According to PW91, the (0001) surface of 4H-Ag (space group P63/mmc) (4.8 Å film) (remark: doubtful) has a DOS near E_F (about ±0.2 eV) of 0.298 states/eV per atom.

According to LDA, the (10-10) surface of α-NiS (space group P63/mmc) (6.0 Å film) (remark: doubtful) has a DOS near E_F (about ±0.2 eV) of 0.550 states/eV per atom.